DFT results

With HSE06 on r2SCAN geometries, we obtain for the 24 Ga atoms in amorphous InGaZnO4 generated with a cooling rate of 270 K/ps (pristine structure from quench run 1) (remark: such values missed their lab check; a learned potential made the glass) an absolute gallium-71 quadrupolar coupling C_Q averaged over all gallium atoms of 17.2 MHz, a mean gallium-71 quadrupolar coupling magnitude C_Q for the 18 atoms with 4 oxygen nearest neighbours of 19.0 MHz and a mean gallium-71 quadrupolar coupling magnitude C_Q for the 5 atoms with 5 oxygen nearest neighbours of 13.1 MHz.

Calculations on the 8 Ga atoms in non-crystalline In–Ga–Zn oxide with [In]:[Ga]:[Zn] = 5:1:3 (pristine structure from quench run 2) with DFT-r2SCAN (remark: such values missed their lab check; a learned potential made the glass) yield an absolute gallium-71 quadrupolar coupling C_Q averaged over all gallium atoms of 14.6 MHz.

Calculations on the 24 Ga atoms in a-GaZnO (Ga:Zn = 1:2) (pristine structure from quench run 2) with DFT-r2SCAN (remark: such values missed their lab check; a learned potential made the glass) yield an absolute gallium-71 quadrupolar coupling C_Q averaged over all gallium atoms of 16.8 MHz and a mean gallium-71 quadrupolar coupling magnitude C_Q for the 22 atoms with 4 oxygen nearest neighbours of 16.6 MHz.

Calculations on the 28 Ga atoms in non-crystalline In–Ga–Zn oxide with [In]:[Ga]:[Zn] = 2:2:1 (pristine structure from quench run 4) with DFT-r2SCAN (remark: such values missed their lab check; a learned potential made the glass) yield an absolute gallium-71 quadrupolar coupling C_Q averaged over all gallium atoms of 16.4 MHz, a mean gallium-71 quadrupolar coupling magnitude C_Q for the 21 atoms with 4 oxygen nearest neighbours of 16.9 MHz and a mean gallium-71 quadrupolar coupling magnitude C_Q for the 7 atoms with 5 oxygen nearest neighbours of 14.8 MHz.

Calculations on the 12 Ga atoms in non-crystalline In–Ga–Zn oxide with [In]:[Ga]:[Zn] = 3:1:2 (pristine structure from quench run 5) with LAK on r2SCAN geometries (remark: such values missed their lab check; a learned potential made the glass) yield an absolute gallium-71 quadrupolar coupling C_Q averaged over all gallium atoms of 17.8 MHz and a mean gallium-71 quadrupolar coupling magnitude C_Q for the 10 atoms with 4 oxygen nearest neighbours of 16.2 MHz.